{"formula": "delta-tungsten carbide", "case": "Mg incorporated on the W sublattice (Mg_W), 2.78% Mg", "xc": "PBEsol", "density of states within about 0.4 eV of the Fermi level [states/eV per atom]": 0.224}
{"formula": "VW2Si6", "sg": "C222", "xc": "r2SCAN", "density of states within about 0.4 eV of the Fermi level [states/eV per atom]": 0.264}
{"formula": "Ca2H3Br(10-10) surface", "sg": "P-3m1", "case": "10.0 Å film", "xc": "HSE06", "computed smallest direct gap [eV]": 2.659}
{"formula": "Mn2AgAl3", "sg": "P4/mmm", "case": "neutral Al antisite on the Mn site (Al_Mn), 24-atom cell", "xc": "PBEsol", "density of states within about 0.4 eV of the Fermi level [states/eV per atom]": 0.507, "spin polarisation near the Fermi level [%]": -30.21, "net spin moment of the cell [μB]": 13.83, "largest spin moment on one atom [μB]": 2.176}
{"formula": "LaPtGe3", "sg": "I4mm", "xc": "PBEsol", "elastic constant C33 [GPa]": 156.1, "elastic constant C44 [GPa]": 44.20, "Poisson's ratio (Hill average)": 0.327, "longitudinal speed of sound in a polycrystal [km/s]": 4.207, "transverse speed of sound in a polycrystal [km/s]": 2.135, "elastic Debye temperature [K]": 263.0}
{"formula": "francium astatide(110) surface", "sg": "Pm-3m", "case": "6.6 Å film", "xc": "HSE06", "surface energy [J/m²]": 0.1}
{"formula": "MgRhZn", "case": "(001)-oriented film, about 14 Å thick (on the ordered crystal's own axes)", "xc": "rev-vdW-DF2", "density of states within about 0.2 eV of the Fermi level [states/eV per atom]": 0.475}
{"formula": "V2CrCo", "sg": "P4/mmm", "xc": "PBEsol", "bulk modulus [GPa]": 234}
{"formula": "chalcopyrite silver indium telluride", "case": "Sc incorporated on the Ag sublattice (Sc_Ag), 1 in 8", "xc": "PET-OMAD-S+D3(BJ) (machine-learned potential)", "substitution energy [eV]": -1.0}
{"formula": "Pd", "sg": "Fm-3m", "case": "Re substituting for Pd, 1 in 27", "xc": "MS-PBEl", "density of states within about 0.4 eV of the Fermi level [states/eV per atom]": 1.458}
{"formula": "half-Heusler NbIrGe", "case": "neutral interstitial Li atom (Li_i), 24-atom cell", "xc": "PBEsol", "remark": "doubtful: the moment doesn't fit the electron count, so bands are partly filled on this k-mesh", "computed widest gap near the Fermi level [eV]": 0.589, "computed gap between filled and empty levels [eV]": 0.000}
{"formula": "niobium diboride", "sg": "P-3m1", "case": "Se incorporated on the B sublattice (Se_B), 1 in 36", "xc": "MACE-MPA-0 (machine-learned potential)", "substitution energy [eV]": 4.3}
{"formula": "MgCd3HgTe5", "sg": "Cm", "xc": "r2SCAN", "volume [Å³ per atom]": 35}
{"formula": "SrPd4Bi2", "sg": "I4/mcm", "case": "neutral Pd antisite on the Bi site (Pd_Bi), 28-atom cell", "xc": "r²SCAN+D3(BJ)-ATM+SOC", "density of states within about 0.4 eV of the Fermi level [states/eV per atom]": 0.496}
{"formula": "Ti2NbB4(100) surface", "sg": "Immm", "case": "7.6 Å film", "xc": "r2SCAN", "work function [eV]": 4.0}
{"formula": "Ni2Se3(0001) surface", "sg": "R-3c", "case": "5.2 Å film", "xc": "r2SCAN", "work function [eV]": 5.6}
{"formula": "NbW2Mo(110) surface", "sg": "Fm-3m", "case": "4.5 Å film", "xc": "HSE06", "density of states within about 0.2 eV of the Fermi level [states/eV per atom]": 0.728}
{"formula": "SrB2PtO6", "sg": "R-3", "case": "Ge incorporated on the B sublattice (Ge_B), 7.14% Ge", "xc": "r2SCAN", "computed widest gap near the Fermi level [eV]": 2.205, "computed gap between filled and empty levels [eV]": 0.000}
{"formula": "TaIrRh(10-10) surface", "sg": "P63/mmc", "case": "3.8 Å film", "xc": "PBEsol", "surface energy [J/m²]": 2.6}
{"formula": "PbCd2SeTe2(010) surface", "sg": "Cm", "case": "4.5 Å film", "xc": "HSE12s", "computed smallest direct gap [eV]": 2.526}
{"formula": "Cr3PdN", "sg": "R-3m", "case": "Sn substituting for Pd, 1 in 7", "xc": "PBEsol", "remark": "not the ground state; doubtful", "lattice constant a [Å]": 5.370, "lattice constant c [Å]": 6.585, "mean distance from the doped site to its 12 nearest neighbours [Å]": 2.766, "change in volume per atom [%]": 1.000}
{"formula": "Ca2Pd6Ge3", "sg": "P31m", "xc": "HSE06", "density of states within about 0.4 eV of the Fermi level [states/eV per atom]": 0.361}
{"formula": "YTlSSe", "sg": "P63mc", "xc": "PBEsol", "remark": "without LO-TO splitting", "top optical phonon [cm⁻¹]": 280}
{"formula": "Cd2GeAs4", "sg": "Pnma", "case": "vanadium incorporated on the Cd sublattice, 1 in 8", "xc": "LDA+U", "net spin moment of the cell [μB]": 3.002, "largest spin moment on one atom [μB]": 2.624}